Task: estimate the r2SCAN+rVV10 result for CaLa2Se4 (Fd-3m) (temperature: 300, grain: 50).
Answer: r2SCAN BTE lattice thermal conductivity along c at 300 K 2.92 W/m-K and κL/κL,bulk for 50 nm grains at 300 K (r2SCAN+vdW) 55.1 %

Q: What does DFT-r2SCAN give for Al3 Fe1 O8 Sr2 (P21, no. 4)?
A: The V/N is 14.0 A^3/atom.